Calculated properties

Compound; Symmetry; System; Functional; Remark; Result
tetragonal MnNi₂Pd; No. 123; -; HISS; -; magnetization M 1.6 μB per atom
GaSbTeO6; P312; -; HSE06 hybrid DFT; doubtful: two programs disagree under PBEsol; c lattice constant 5.920 angstrom
tetragonal Nb₂Pd; No. 129; -; r²SCAN+D3(BJ)-ATM+SOC; -; electronic density of states near the Fermi level (within about 0.2 eV) 0.781 states/eV per atom
tetragonal B₅N₄Sb; No. 82; -; GGA-PBEsol; without LO-TO splitting; maximum zone-center phonon frequency (no LO-TO splitting) 969 cm⁻¹
hexagonal GePtTi; No. 187; -; r2SCAN meta-GGA; -; "product of resistivity and electron mean free path in the ab plane 31.14 10⁻¹⁶ Ω m²; ρ0λ along c 14.58 10⁻¹⁶ Ω m²"
tetragonal BaCa₃Se₄; No. 123; under 4 GPa pressure; r2SCAN meta-GGA; -; dilatation ΔV/V -7.056 %
rhombohedral AuClCs₂; No. 160; -; HSE06 hybrid DFT; -; theoretical band gap 3.3 eV
tetragonal BaBi₂Mn₂; No. 139; under 2 GPa pressure; r²SCAN+rVV10; -; theoretical band gap 0.3 eV
monoclinic Ag₂In₂SeTe₅Zr₂; No. 6; -; PET-MAD-S 1.6 (machine-learned potential); -; bulk elastic modulus 27 GPa
trigonal GeO₆PbTe; No. 149; -; mBJ; -; theoretical min. direct gap 3.873 eV
La3Zn2Ga; P4/mmm; -; HSE06 hybrid DFT; -; atomic volume 27 Å³ per atom
tetragonal AlTi₂W; No. 123; -; PET-OMat-S (machine-learned potential); -; bulk elastic modulus 139 GPa